Computed values

(101) Au4Rh surface [#87] by r2SCAN+rVV10 → specific surface energy 1.74 J m-2
Mo8Ga7MnO32 [#42] by r2SCAN+U → formation energy per atom -2.02 eV/atom